Simulation summary

Pt1 S3 Te1 Ti1 (space group P3m1) / rVV10 / bulk modulus B$_{0}$: 43 GPa
Cu4 Ge1 S3 Se5 Si1 Zn2 (space group P1) / DFT-PBEsol / bulk modulus B$_{0}$: 77 GPa